Computed values

Q: What does PET-OMat-S (machine-learned potential) give for ordered HgSe$_{0.125}$Te$_{0.875}$ in P$\bar{4}$m2, #115?
A: The volume is 36.2 A^3/atom.

Q: What does GGA-PBEsol give for Al1 Ba1 Sr2 in P4mm, #99?
A: The volume is 42.2 A^3/atom.